DFT results

r2SCAN meta-GGA run on 4H-silicon carbide (space group P6_3mc), complex of a vacant carbon site and magnesium on the silicon site, 4H polytype, charge -1, Cs symmetry, local vibrational mode: the 3rd highest of 3, mostly of atoms other than the defect's Mg, in a phonon gap (remark: its lab check passed, but had no case like this) finished: harmonic wavenumber = 684 cm-1, harmonic wavenumber (²⁶Mg in place of ²⁴Mg at the defect's Mg) = 683 cm-1